When the band of the antisymmetric C-H stretch of CH3 bonded to Si (6 modes per cell) at the reacting site after the step O-H* + SiMe3(NMe2) → O-SiMe3* + HNMe2 on α-quartz SiO2(0001) with 9.7 geminal silanols per nm² (1.4 nm² cell) is calculated with rev-vdW-DF2 (remark: the product may have lower forms), the mean bond distance of the stretching bonds is 1.103 angstrom.